Computed values

Within r2SCAN+rVV10, a polar Pca2_1 Hf₀.₅Zr₀.₅O₂(001) slab between two TiC(110) electrodes held at the same potential (8 cation planes thick, ordered alloy, rock-salt TiC strained to fit the film, single domain, polarization counted from cubic fluorite) (remark: not checked against measurements) is found to have a lower principal strain of the electrode to fit the film (positive if tensile) of -0.8 % and a higher principal strain of the electrode to fit the film (positive if tensile) of 1.0 %.

An ordered monolayer of the alcohol C12H26O (R-OH → RO* + ½ H2, R = dodecyl) on bare Ag(111) (5.56 molecules per nm², 2 per cell) was studied in optB88-vdW on rev-vdW-DF2 geometries (remark: not checked against measurements), where its reaction energy per molecule (from the uncoated surface and the gas, negative if favourable) equals -1.16 eV.

Within r2SCAN meta-GGA, Be on B's site next to O on N's site in BN (F-43m) (in its lowest form at each charge) (remark: not checked against measurements) is found to have a lowest principal value of the elastic dipole (positive if it expands the crystal) (charge 0) of 4.4 eV, a middle principal value of the elastic dipole (positive if it expands the crystal) (charge 0) of 6.2 eV and a highest principal value of the elastic dipole (positive if it expands the crystal) (charge 0) of 6.2 eV.

A surface Zr atom (bonded to 6 O, and to O of the adsorbate; 1.4 Å below the adsorbate-free surface's top heavy atom; one of 3 alike) beside intact adsorbed dicobalt hexacarbonyl tert-butylacetylene on pristine monoclinic ZrO₂(1̄11) (coverage 0.75 per nm²) was studied in HSE06 ΔSCF on r2SCAN+rVV10 geometries (remark: its lab check passed, but had no case like this; at best metastable, as a reacted form is lower; less sure, as electrons probably drifted into a level that the hole pulls down; less sure for a transition metal in a compound), where its core-level Zr 3d5/2 binding-energy shift (relative to the substrate's own line) equals 0.07 eV.